{"formula": "low-density a-InGaZnO4 (ρ = 5.53 g/cm³)", "case": "In atom (bonded to 5 O; to 4 O without the defect; 3.10 Å from the defect) at interstitial H (charge -1; as a hydroxyl; nearest metals Ga at 2.4 Å, In at 2.6 Å, In at 2.7 Å, Ga at 2.7 Å and Ga at 2.9 Å)", "xc": "DFT-r2SCAN", "remark": "such values missed their lab check, which had only other elements; a learned potential made the glass; metals trap two of the electrons, and in HSE06 such forms are almost never as stable as charge +1", "quadrupole coupling constant C_Q of ¹¹⁵In [MHz]": -347, "EFG asymmetry parameter η": 0.39}
{"formula": "the gas-phase dissociation YCl3(OH2)⁻ → YCl2(OH2)⁻ (as loosely held pieces) + Cl", "xc": "ωB97M-V//ωB97X-D3(BJ)", "remark": "not checked against measurements", "reaction energy for dissociation at 0 K [eV]": 5.39}
{"formula": "SiH2I2 on an a-Si3N4 slab with 4.3 NH2 and 4.3 NH per nm²", "case": "adsorbed without dissociation, 0.86/nm²", "xc": "ωB97M-V//r2SCAN+rVV10", "remark": "not checked against measurements; partly dissociated, with a bond stretched by over 18%; one small patch, and a learned potential made the glass; the surface is metastable, as it has a lower form", "adsorption energy (negative if bound) [eV]": -1.13}
{"formula": "unimolecular decomposition GeH2FCl⁻ → Cl + GeH2F⁻ in vacuum", "xc": "ωB97M-V//ωB97X-D3(BJ)", "remark": "not checked against measurements", "reaction energy for dissociation at 0 K [eV]": 2.77}
{"formula": "MoP", "sg": "P-6m2", "case": "freestanding (10-10) thin film (t = 1.12 nm), asymmetric slab of 8 atomic layers, ordered Cl adlayer of 9.7 atoms/nm² on the P-terminated top surface, T = 300 K, transport along [0001]", "xc": "RPBE on rescaled r2SCAN geometries", "remark": "not checked against measurements; the adsorbed atoms are so close that they probably repel and overlap", "ballistic-limit G/W (chemical potential shift Δμ = -0.2 eV) [G₀/nm]": 9.68, "ballistic-limit G/W (chemical potential shift Δμ = -0.1 eV) [G₀/nm]": 7.61, "ballistic-limit G/W (chemical potential shift Δμ = +0.1 eV) [G₀/nm]": 7.49, "ballistic-limit G/W (chemical potential shift Δμ = +0.2 eV) [G₀/nm]": 7.94}
{"formula": "H/Si(100)-(2×1) (1 ML, one H per dimer atom)", "case": "Zr atom (in Cl3Zr; bonded to 3 Cl, and to Si of the surface) of the adsorbed product of the step Si-H* + ZrCl4 → Si-ZrCl3* + HCl, θ = 0.85 nm⁻²", "xc": "r2SCAN ΔSCF on r2SCAN+rVV10 geometries", "remark": "not checked against measurements; the product may have lower forms; less sure, as electrons probably drifted into a level that the hole pulls down; less sure for a transition metal in a compound", "XPS chemical shift of Zr 3d5/2 vs. Zr bonded to 4 Cl in ZrCl4(g) [eV]": -3.03, "final-state relaxation contribution to the Zr 3d5/2 chemical shift from zirconium bonded to 4 chlorine atoms in the free ZrCl4 molecule [eV]": -2.39}
{"formula": "surface reaction Rh(CH3CH(CH2)CH3)(PF3)2(ads) → Rh(PF3)2(ads) + CH3CH(CH2)CH3(ads) on RhAl(110) with mixed Al/Rh termination", "xc": "RPBE//rev-vdW-DF2", "E_TS − E_IS, with the adsorbed reactant as initial state [eV]": 0.65}
{"formula": "reaction RuCl2(CO)3(g) + H2O(g) → Ru(s) + 3 CO(g) + 1/2 O2(g) + 2 HCl(g)", "xc": "optB88-vdW//rev-vdW-DF2", "remark": "this method missed its lab check, putting depositions too far uphill", "ΔE_rxn (electronic) [eV]": 4.67, "free energy change of the reaction at 200 °C, 1 bar of each gas [eV]": 2.08, "free energy change of the reaction at 300 °C, 1 bar of each gas [eV]": 1.61, "free energy change of the reaction at 400 °C, 1 bar of each gas [eV]": 1.15}
{"formula": "SiBr2 on Mo(111)", "xc": "RPBE//rev-vdW-DF2", "remark": "the same calculation in rev-vdW-DF2 missed its lab check", "adsorption energy E_ads (negative = bound) [eV]": -2.84, "E_form (ref. HBr(g), SiH4(g), H2(g)) [eV]": -2.98}
{"formula": "gaseous Ge(OEt)2", "xc": "ωB97M-V//PBE0-D3(BJ)", "spin multiplicity 2S+1 of the electronic ground state": 1}
{"formula": "reactant adduct in the vapor-phase protolysis step ZnCl2 + N2H4 → Zn(NH2NH)Cl + HCl", "case": "total electron spin 0", "xc": "ωB97X-D3(BJ)", "entropy relative to the separated reactants at 298 K and 1 bar [J/(mol K)]": -126.9, "Σq_Hirshfeld (atoms of reactant 1) [e]": -0.22}
{"formula": "the reaction CH3O* → HCHO* + H* on Si-terminated PtSi(011) (axes b < a < c)", "xc": "rev-vdW-DF2", "remark": "not checked against measurements", "Δ_rE for separately adsorbed species [eV]": 0.15}
{"formula": "reaction Rh(Me-amd)* → Rh(CH3NC(CH3)NCH2)* + H* on Rh(111)", "case": "Me-amd: N,N'-dimethylacetamidinate", "xc": "harmonic transition-state theory on RPBE//rev-vdW-DF2", "log10 k_fwd (s⁻¹) at 200 °C": 5.3, "log10 k_fwd (s⁻¹) at 300 °C": 6.6, "log10 k_fwd (s⁻¹) at 400 °C": 7.5, "log10 of the backward rate constant in site⁻¹ s⁻¹ at 300 °C and unit coverages": 5.6}
{"formula": "surface-bound CH2CNH on aluminum-terminated RuAl(100)", "xc": "r2SCAN+rVV10//rev-vdW-DF2", "remark": "the same calculation in rev-vdW-DF2 missed its lab check on binding energies", "harmonic free energy of adsorption at 10 Pa and 200 °C [eV]": -1.01, "harmonic free energy of adsorption at 10 Pa and 300 °C [eV]": -0.72, "harmonic free energy of adsorption at 10 Pa and 400 °C [eV]": -0.44}
{"formula": "NbBr5", "sg": "Pnma", "xc": "rev-vdW-DF2", "nearest Br–Nb separation [Å]": 2.435}
{"formula": "the gas-phase oxidative addition Ru(CO)4 + CH4 → RuH(CH3)(CO)4", "xc": "transition-state theory with Eckart tunneling on ωB97M-V//ωB97X-D3(BJ)", "remark": "this method missed its lab check on rates; may be far slower at low pressure", "high-pressure-limit log₁₀(reaction efficiency per collision) at 100 °C": -10.7, "high-pressure-limit log₁₀(reaction efficiency per collision) at 200 °C": -9.3, "high-pressure-limit log₁₀(reaction efficiency per collision) at 300 °C": -8.4, "high-pressure-limit log₁₀(reaction efficiency per collision) at 400 °C": -7.7}
{"formula": "clean Cu(111)", "case": "(cyclopentadienyl)tris(dimethylamido)hafnium adsorbed on a full inhibitor layer of benzotriazole (bound by benzotriazole → C6H4N3* + ½ H2; 4.7 per nm²), less one molecule per cell,, A = 1.48 nm² per cell", "xc": "optB88-vdW//r2SCAN+rVV10", "remark": "not checked against measurements", "adsorption energy for molecular (undissociated) adsorption, negative if favourable [eV]": -1.05}
{"formula": "O in-diffusion saddle point at the (100)-oriented Pd surface", "case": "O coverage 1.6 atoms/nm², between the most stable subsurface sites at depths of up to 2.15 Å and 2.15–4.3 Å", "xc": "rev-vdW-DF2", "frozen-host vibration frequency of the oxygen atom for the softer of its two modes transverse to the path [cm⁻¹]": 407, "frequency ν of the stiffer of the two O vibrations perpendicular to the diffusion path, host held fixed [cm⁻¹]": 569}
{"formula": "Cl2 on 1 ML OH-capped 4H-SiC(0001) (one OH atop each top Si)", "case": "adsorbed without dissociation, 1.02/nm²", "xc": "ωB97M-V//r2SCAN+rVV10", "remark": "not checked against measurements; an idealized termination", "adsorption energy (negative if bound) [eV]": -0.23}
{"formula": "amorphous In-Zn mixed oxide with a molar In-to-Zn ratio of 1:3", "case": "O atom (neighbours Zn at 1.92 Å (which has 3 O), Zn at 1.99 Å (4 O), Zn at 2.02 Å (4 O), In at 2.20 Å (6 O); 2.75 Å from the defect) at an O vacancy (charge +1; the missing O was bonded to 1 In and 3 Zn; nearest metals Zn at 1.6 Å, In at 2.1 Å, Zn at 2.1 Å, Zn at 2.5 Å and Zn at 3.1 Å)", "xc": "HSE06 on r2SCAN geometries", "remark": "a learned potential made the glass; it may ionize in a larger cell; this form is never the stable one in HSE06", "local s spin magnetization inside the PAW sphere [electrons]": 0.005, "p-orbital spin population in the atom's PAW sphere [electrons]": 0.035}
{"formula": "OH-terminated amorphous Ta2O5 (4.7 OH nm⁻²)", "case": "trichloro(cyclopentadienyl)hafnium adsorbed, surface cell area 1.27 nm², p = 10 Pa", "xc": "transition-state theory on optB88-vdW//r2SCAN+rVV10", "remark": "not checked against measurements; includes a surface proton's move; one patch of a glass that a learned potential made; the slab has a lower form", "log10 of the equilibrium fractional coverage by the intact molecule at 250 °C, ignoring reactions": 0.0}
{"formula": "α-cristobalite SiO2(101) with 4.9 Si-H per nm²", "case": "etch step (*O)3SiH + HF(g) → (*O)2SiHF + *OH (HF breaking the Si-O back bond), simulation cell of 1.63 nm²", "xc": "transition-state theory on r2SCAN+rVV10", "remark": "this method missed its lab check on barriers", "log10 reaction rate (s⁻¹ per free site, from gas, 1 Torr, 25 °C)": -11.0, "log10 reaction rate (s⁻¹ per free site, from gas, 1 Torr, 250 °C)": -5.2, "log10 reaction rate (s⁻¹ per free site, from gas, 1 Torr, 600 °C)": -2.0, "log₁₀[k(25 °C)/s⁻¹] for reaction from the adsorbed complex": -6.7, "log₁₀[k(250 °C)/s⁻¹] for reaction from the adsorbed complex": 1.2, "log₁₀[k(600 °C)/s⁻¹] for reaction from the adsorbed complex": 5.4}
{"formula": "ordered Hf0.5Zr0.5O2", "sg": "Pc", "case": "H_{i}–Sr_{Hf} complex, polar orthorhombic phase, Hf and Zr in alternate (001) planes, charge -1, C1 symmetry, local vibrational mode: the highest of 2, mainly a stretch of O-H", "xc": "DFT-r2SCAN", "deuterium isotopic shift Δν in the harmonic approximation (D substituted for the defect H) [cm⁻¹]": -986.7, "harmonic frequency ratio r = ω(H)/ω(D) for deuterium substitution of the defect's hydrogen": 1.376, "¹⁶O → ¹⁸O isotope shift of the harmonic frequency for an O atom 0.97 Å from the defect H atom [cm⁻¹]": -11.2}
{"formula": "amorphous In-Zn oxide (In:Zn = 1:1)", "case": "O atom (bonded to 1 In and 3 Zn; 3.43 Å from the defect) at interstitial H (charge -1; as a hydroxyl; nearest metals Zn at 2.5 Å, Zn at 2.6 Å, Zn at 2.7 Å, In at 2.8 Å and Zn at 3.0 Å)", "xc": "HSE06 on r2SCAN geometries", "remark": "such values missed their lab check; a learned potential made the glass; it may ionize in a larger cell; metals trap two of the electrons, and in HSE06 such forms are almost never as stable as charge +1; includes a lasting rearrangement of the glass", "¹⁷O quadrupole coupling constant (C_Q) [MHz]": -1.21}